formula	space group	system	method	surface energy [J/m2]
TiPt8(100) slab	I4/mmm, #139	12.4 Å film	MEAM (force field)	2.27